First-principles data

r2SCAN meta-GGA run on hexagonal GeO₂, Ge-site Co (Co_Ge) (remark: this charge state isn't settled) finished: distance from the Co atom to its nearest neighbour, O (charge +4) = 1.69 Å, displacement of the Co atom from the lattice site (charge +4) = 1.80 Å, distance from the Co atom to its nearest neighbour, O (charge +1) = 1.71 Å, displacement of the Co atom from the lattice site (charge +1) = 0.02 Å, distance from the Co atom to its nearest neighbour, O (charge 0) = 1.77 Å, displacement of the Co atom from the lattice site (charge 0) = 0.03 Å